Computed values

Crystal, Symmetry, System, Method, Remark, Electron affinity [eV]
gallium orthotantalate (GaTaO4), Pna21, "(0 1 0) face, 13.9 Å thick layer", EV93, -, 3.93
clinopyroxene ScNaGe2O6, -, "(0 0 1) face, 10.7 Å thick layer", DFT (PBEsol), -, 4.31
AlGa2AsSe3, Cm, "(0 1 0) face, 7.7 Å thick layer", MGGAC, "doubtful: the cells may differ in a second way, such as a distortion that only some of them made, so their differences needn't come from the stated change", 4.09
AcZnPO, P4/nmm, "(100) surface, 14.3 Å film", DFT (PBEsol), -, 2.96
Zn4CdSe3Te2, Imm2, "(0 1 0) face, 8.4 Å thick layer", DFT (PBEsol), -, 3.90
LaTaO4, Cmc21, "(110) surface, 3.8 Å film", DFT (PBEsol), -, 1.72
Ga2MgTe4, R-3m, "freestanding sheet, 1-layer", DFT-LDA, -, 4.55
Te2SeO7, -, freestanding sheet, DFT (PBEsol), -, 5.03